First-principles data

[PET-OMAD-S (machine-learned potential)] BaSrIrGa (R3m, #160): ΔHf = -0.39 eV atom⁻¹